First-principles data

When the (10-11) surface of BaSn2 in P-3m1 is calculated with r2SCAN meta-GGA, the surface energy σ is 0.55 J/m^2.
When the (110) surface of CuCdAlTe3 in C2221 is calculated with r2SCAN meta-GGA, the surface energy σ is 0.39 J/m^2.
We ran r²SCAN+rVV10 on the (021) surface of Ag2TeI4 in C2/m (remark: perhaps lowered by a distortion) and found that its surface energy σ is 0.09 J/m^2.
We ran r2SCAN meta-GGA on the (11-20) surface of K3AuS2 in R-3c and found that its surface energy σ is 0.25 J/m^2.
We ran r2SCAN meta-GGA on the (100) face of ScTi2N in Cmmm and found that its surface energy σ is 1.66 J/m^2.
We ran r2SCAN meta-GGA on the (10-10) face of Rb2IrN2 in P-3m1 and found that its surface energy σ is 0.21 J/m^2.
When the (310) face of wurtzite-derived zinc antimony nitride is calculated with r2SCAN meta-GGA, the surface energy σ is 1.57 J/m^2.
We ran r²SCAN+rVV10 on the (101) surface of Cu2BeSiTe4 in I-42m and found that its surface energy σ is 0.53 J/m^2.
We ran r2SCAN meta-GGA on the (211) face of Ta5Ge3 in I4/mcm and found that its surface energy σ is 2.09 J/m^2.
We ran r2SCAN meta-GGA on the (11-20) surface of CaZn7O8 in P3m1 and found that its surface energy σ is 0.93 J/m^2.
We ran r²SCAN+rVV10 on the (211) face of orthorhombic tungsten(VI) fluoride and found that its surface energy σ is 0.14 J/m^2.
When the (010) surface of Ge2AsTe6 in C2/c is calculated with r²SCAN+rVV10, the surface energy σ is 0.34 J/m^2.